Calculations on SrAuInGa2 [Imm2] with DFT-r2SCAN yield a 11 component of the elastic stiffness tensor in Voigt notation of 94.0 GPa, a 12 component of the elastic stiffness tensor in Voigt notation of 29.5 GPa, a 13 component of the elastic stiffness tensor in Voigt notation of 57.7 GPa, a 22 component of the elastic stiffness tensor in Voigt notation of 106 GPa, a 23 component of the elastic stiffness tensor in Voigt notation of 50.0 GPa and a 33 component of the elastic stiffness tensor in Voigt notation of 109 GPa.